Computed values

At the RPBE ΔSCF on r²SCAN+rVV10 geometries level, a C atom (bonded to N and 3 C; one of 2 alike) of intact adsorbed SiH2(NHtBu)2 on O(2×2)/Ru(0001) surface with hcp-site O at 1/4 ML coverage (coverage = 0.57/nm2) (remark: its lab check passed, but had no case like this; at best metastable, as a reacted form is lower) shows a C 1s binding energy (referenced to the Fermi level, calibrated to one measured line) of 285.81 eV.
At the DFT-PBEsol level, anti-site disordering in cobalt monosilicide [P2$_1$3, No. 198] (LRO parameter η = 0.75 (η = 1 perfectly ordered, η = 0 random), spins initialized parallel) shows a typical nearest-neighbour Co–Co separation of 2.55 Å, a typical interatomic distance from cobalt to the closest silicon atom of 2.25 Å and a typical nearest-neighbour Si–Si separation of 2.52 Å.
According to LAK on r²SCAN geometries, an O atom (bonded to 2 In and 1 Zn at 1.89 to 2.15 Å) in a-InGaZnO (In:Ga:Zn = 1:2:1) (non-defective cell, melt-quench realization 6) (remark: such values missed their lab check; a learned potential made the glass) has a ¹⁷O C_Q of 5.38 MHz.
According to r²SCAN ΔSCF on HSE06 geometries, a Si atom (bonded to 2 O at 1.63 to 1.69 Å and 1 C at 2.15 Å; 2.6 Å from the defect's centre; 1.5 Å into the amorphous SiO2 from the interface) at interstitial C (charge 0; 0.9 Å into the 4H-SiC from the interface) in a stack of SiO$_2$/4H-SiC(1$\bar{1}$00) stack (remark: atoms' shifts narrowly missed their lab check; one small model of the interface; includes a wider rearrangement of the stack; atoms move off their sites; the frozen core made Si's shifts 12% too large in test molecules; includes this model's interface dipole) has a Si 2p XPS peak shift toward higher binding energy relative to the mean line inside defect-free 4H-SiC of -0.10 eV.
At the r²SCAN+rVV10 level, a pseudomorphic monolayer of Ru on W(110) (remark: the slab's magnetism may be an artefact; the clean slab's structure differs between functionals; the added element's arrangement is assumed) shows an E$_{vac}$ − E$_F$ of 4.58 eV.
At the LAK on r²SCAN geometries level, an O atom (bonded to 1 In and 2 Ga; 3.29 Å from the defect) at an O vacancy holding one H (charge -1; as H on metal; the missing O was bonded to 2 In and 2 Ga; nearest metals Ga at 1.8 Å, In at 2.4 Å, Ga at 2.5 Å, In at 3.1 Å and In at 3.3 Å) in amorphous In-Ga-Zn oxide (In:Ga:Zn = 2:3:1) (remark: such values missed their lab check; a learned potential made the glass; it may ionize in a larger cell; metals trap two of the electrons, and in HSE06 such forms are almost never as stable as charge +1) shows a ¹⁷O C_Q of 5.18 MHz.
At the r²SCAN+rVV10 on rescaled rev-vdW-DF2 geometries level, subsurface interstitial N under the Si-terminated tetragonal WSi2(112) surface (the most weakly bound atom of an adsorbed layer of 9.7 N atoms/nm² (8 per cell), with the others left on the surface, most stable site 2.15 to 4.3 Å deep) (remark: the same calculation in rev-vdW-DF2 missed its lab check on pure metals; the layer reconstructs the surface, and other reconstructions may be lower; reference state: metastable, as a structure with one of the layer's atoms under the surface lies lower) shows an E − E(N on surface) of 2.84 eV.
According to harmonic transition-state theory on rev-vdW-DF2, CH$_3$CH$_2$OH* → CH$_3$CH$_2$O* + H* on acac-precovered Ir(111) (3.1 acac/nm²) (1.61 nm² cell, acac: acetylacetonate) (remark: this method missed its lab check on clean surfaces' barriers; the layer has a lower arrangement that the search missed; the layer rearranges into a lower form than its reference; the search may have missed a lower arrangement of the layer; any barrier to entering the layer is left out) has a log10 of the unblocked reaction probability per gas-surface encounter at 300 °C (no blocking by the layer) of -5.7.
According to PBE0-D3(BJ)//ωB97X-D3(BJ), the silylation channel of the gas-phase Ta(CH$_3$O)$_5$ + Si$_2$H$_6$ reaction leading to Ta(CH$_3$O)$_4$(SiH$_3$) + SiH$_3$OCH$_3$ (remark: not checked against measurements) has a singlet TS enthalpy relative to isolated reactants (T = 298 K) of 73.7 kJ mol⁻¹.
At the harmonic transition-state theory on optB88-vdW//rev-vdW-DF2 level, the SiH$_2$I$_2$* → SiHI$_2$* + H* step on PtSi(011) with Si termination, axes b < a < c, and 17.7 Pt per nm² preadsorbed (in-plane cell area 1.58 nm²) (remark: the same calculation in rev-vdW-DF2 missed its lab check on clean surfaces' barriers; an adsorbed state may be short-lived; it may split as it lands; the saddle is mainly another motion than the bond's breaking) shows a log10(k$_f$/s⁻¹) at 200 °C of 12.1, a log10(k$_f$/s⁻¹) at 300 °C of 12.2 and a log10(k$_f$/s⁻¹) at 400 °C of 12.2.
At the ωB97M-V/C-PCM//B3LYP-D4 level, the aqueous cleavage of the Si-O bond of Si(CH3)F2-OSiH3 (a cluster model of a low-k organosilicate) by H3PO4 (3 further explicit waters, etchant at 1 mol/L, associative path) (remark: this method missed its lab check; in ωB97M-V/SMD it lies below a neighboring minimum, so is no barrier from that side) shows a Gibbs free energy of TS3 (Si-O bond cleavage) relative to the separated reactants at 25 °C of 62.9 kJ mol⁻¹.
According to HSE06 ΔSCF on r²SCAN+rVV10 geometries, a C atom (in C10H24N3W; bonded to N and 3 C; C-N 1.44 Å, C-C 1.53 to 1.54 Å) of the adsorbed product of the step O-H* + W(NtBu)2(NMe2)2 → O-W(NtBu)2(NMe2)* + HNMe2 on hydroxylated monoclinic HfO$_2$($\bar{1}$11) surface (2.3 terminal OH/nm², 2.3 bridging OH/nm²) (coverage = 0.76/nm2) (remark: its lab check passed, but had no case like this; the product may have lower forms) has a binding energy E$_b$ of the carbon 1s level with respect to the vacuum level of the surface without adsorbates (calibrated to one measured line) of 291.31 eV.
At the RPBE level, a single Mg adatom at an A step (with a square microfacet) of Al(111) (remark: the same calculation in r2SCAN+rVV10 missed its lab check on barriers) shows a terrace migration energy for hopping, upper terrace of 0.016 eV, a migration barrier along the step bottom, by hopping of 0.195 eV, an activation energy for hopping down over the step edge, starting at the upper edge of 0.174 eV, an ESB for a descending hop (descent transition state relative to terrace transition state) of 0.118 eV, a descent saddle-point energy for the exchange mechanism, relative to the upper-edge adsorption site of 0.097 eV and an excess energy of the exchange-descent transition state over the terrace-diffusion transition state of 0.041 eV.
At the HISS level, O-site F in amorphous In-Ga mixed oxide ([In]:[Ga] = 2:1) (per-site values, averaged) (remark: a learned potential made the glass; not checked against measurements; the sites that gave a value needn't be typical; some of the neutral vacancies are shallow in r2SCAN, and may ionise in a larger cell) shows a Fermi level, counted upwards from the conduction band minimum, at which the ion takes two electrons and parts into a neutral O vacancy and a distant ion (charge +1) of 0.63 eV.
At the binary-encounter-Bethe (BEB) theory on G0W0 levels//ωB97X-D3(BJ) level, gaseous CoFCl2 (name: dichlorofluorocobalt) (remark: not checked against measurements) shows a Maxwellian EII rate coefficient at kT_e = 2 eV of 1.1e-16 m³/s, a Maxwellian EII rate coefficient at kT_e = 3 eV of 1.3e-15 m³/s, a Maxwellian EII rate coefficient at kT_e = 5 eV of 1e-14 m³/s and a Maxwellian EII rate coefficient at kT_e = 10 eV of 6.1e-14 m³/s.
According to LAK on r²SCAN geometries, an O atom (bonded to 1 Ga and 2 Zn; 3.90 Å from the defect) at an O vacancy (charge +2; the missing O was bonded to 2 Ga and 1 Zn; nearest metals Zn at 2.8 Å, Ga at 2.9 Å, Ga at 3.0 Å, Zn at 3.0 Å and Ga at 3.3 Å) in amorphous Ga-Zn oxide (Ga:Zn = 1:2) (remark: such values missed their lab check; a learned potential made the glass; includes a lasting rearrangement of the glass; the sign means little, as η is near 1) has a ¹⁷O C_Q of 4.53 MHz.